DFT results

[PET-OMAD-S (machine-learned potential)] Bi2Sb4TeSe8, two-dimensional (2D) nanosheet: energy of mixing from Bi2Sb4Te9 and Bi2Sb4Se9 as such sheets = 14.15 meV/atom